First-principles data

1. wurtzite ZnS (P63mc, No. 186), (11-20) facet, 3.8 Å thick: PBE CBM depth below vacuum 3.23 eV [measured: ZnS (phase not stated): electron affinity = 3.9 eV (300 K)]
2. Ba1 S2 Sn1 (P21/c, No. 14), (010) facet, 12.1 Å thick: r2SCAN CBM depth below vacuum 1.72 eV
3. Cd1 Mo1 O6 Te1 (P-421m, No. 113), nanosheet, 2-layer: rVV10 CBM depth below vacuum 4.99 eV
4. O4 Si1 Zr1 (I41/amd, No. 141), (110) facet, 4.7 Å thick: HSE06@PBE CBM depth below vacuum 3.10 eV
5. Hf2SSe2Te (Pm), sheet, 1 layer: LDA CBM depth below vacuum 5.11 eV
6. monteponite (CdO), (001) facet, 14.1 Å thick: r2SCAN CBM depth below vacuum 4.74 eV
7. MgZnO2 (P3m1), (11-20) surface, 4.9 Å film: LDA CBM depth below vacuum 3.84 eV
8. Al1 C2 V1 (P63mc, No. 186), (10-10) facet, 5.7 Å thick: PBEsol CBM depth below vacuum 4.82 eV
9. BaSe2 (C2/c), (010) surface, 12.0 Å film: PW91 CBM depth below vacuum 3.33 eV
10. As1 Ga1 In1 Sb1 (R3m, No. 160), (11-20) facet, 6.6 Å thick: PBE CBM depth below vacuum 4.42 eV
11. Al2PAs (P3m1), (11-20) surface, 6.0 Å film: PBEsol CBM depth below vacuum 4.53 eV
12. SnGeO4 (P-421m), (100) surface, 9.2 Å film: PBE0@PBE CBM depth below vacuum 5.74 eV
13. Ga1 In1 P1 Sb1 (P3m1, No. 156), (11-20) facet, 6.3 Å thick: PBE CBM depth below vacuum 4.60 eV
14. Cd1 O2 Pb1 (P4mm, No. 99), nanosheet, 4-layer: PBE0@PBE (remark: doubtful) CBM depth below vacuum 2.16 eV
15. wurtzite AlP (P63mc), (10-10) surface, 13.5 Å film: vdW-DF-cx CBM depth below vacuum 4.05 eV
16. Ge1 Hf1 O7 Y2 (Cm, No. 8), (010) facet, 9.3 Å thick: PBE CBM depth below vacuum 2.02 eV
17. CdZnSe2 (R3m), (11-20) surface, 16.8 Å film: RPBE CBM depth below vacuum 4.29 eV
18. BiSi2TaO8 (I-4m2), (100) surface, 3.4 Å film: HSE06@PBE CBM depth below vacuum 4.10 eV
19. 3C-SiC (F-43m), (110) surface, 6.2 Å film, hydrogen-capped: HSE06@PBE CBM depth below vacuum 2.35 eV
20. delafossite AgAlO2 (R-3m, No. 166), (11-20) facet, 4.4 Å thick: PBE CBM depth below vacuum 3.81 eV
21. Se1 Zn1, slab model of the (110) surface, thickness of about 8 Å, with substitution of the outermost Se by S: LDA CBM depth below vacuum 4.23 eV
22. hessite (Ag2Te), (001) facet, 11.6 Å thick: r2SCAN+D3(BJ) CBM depth below vacuum 4.16 eV
23. ordered PbTe0.5S0.5 (P4/mmm, No. 123), (110) facet, 12.6 Å thick: r2SCAN CBM depth below vacuum 3.78 eV
24. GeTe, (11-20) film, about 8 Å thick: rev-vdW-DF2 CBM depth below vacuum 4.30 eV
25. rutile-type ZnF2, (110) facet, 10.2 Å thick: PBEsol+D3 CBM depth below vacuum 4.57 eV
26. LiCuO2 (C2/m), (100) surface, 5.0 Å film: PBEsol CBM depth below vacuum 5.68 eV
27. ordered Sn0.25Ge0.75 (R3m, No. 160), (11-20) facet, film thickness: 4.2 Å, termination: H: r2SCAN CBM depth below vacuum 3.11 eV
28. beta-Si3N4 (P63/m, No. 176), (0001) facet, 4.4 Å thick: PBEsol+D3(BJ) CBM depth below vacuum 4.61 eV [measured: Si3N4 (amorphous): electron affinity = 2.1 eV]
29. TiO2(B) (C2/m, No. 12), (001) facet, 12.5 Å thick: PBE CBM depth below vacuum 4.40 eV [measured: TiO2 (phase not stated): electron affinity = 4.2 eV (approximate, solar cell photoanode)]
30. ZnSnAsSb (R3m), (11-20) surface, 10.6 Å film: PW91 CBM depth below vacuum 4.37 eV
31. alpha-quartz SiO2 (P3221, No. 154), (0001) facet, 7.3 Å thick: LDA CBM depth below vacuum 4.79 eV [measured: SiO2 (amorphous): electron affinity = 0.9 eV (300 K, approximate)]
32. wurtzite AlN (P63mc, No. 186), (10-10) facet, 10.8 Å thick: HSE06@PBE CBM depth below vacuum 2.58 eV [measured: AlN (wurtzite, P63mc): electron affinity = 1.9 eV (298 K)]